Task: estimate the HSE06-D3(BJ)//r2SCAN+rVV10 result for the reaction ZrI2* + F* + SiI4(g) → ZrI3* + SiFI3(g) at the added Zr atom (originally bonded to 6 F) on β-ZrF4(100) with one added ZrF4 unit (1.54 nm² cell) (remark: not checked against measurements).
Answer: reaction energy of the ligand's uptake -0.16 eV